1. Al4SiGe3P4 (Cm): PBEsol volume 21.1 Å³ per atom